hydroxylated α-cristobalite SiO₂(101) (single silanols, 4.9 OH/nm²), band of the bend of OH bonded to Si (mixed with the Si-O stretch of OH bonded to Si; motion of the slab's own bonds; the 3rd highest in wavenumber of 3 such; one mode per cell) at the reacting site after the step Hf-O-H* + ZnEt2 → Hf-O-ZnEt* + C2H6 (earlier: HfCl4 binds at O-H and loses Cl as HCl, then H2O replaces the grafted group's Cl with OH, releasing HCl (three times)), cell area 1.6 nm²
functional: GGA-PBEsol
remark: not checked against measurements; another conformer than in r2SCAN+rVV10; the product may have lower forms
IR intensity per cell from the dynamic dipole normal to the surface: 67 km/mol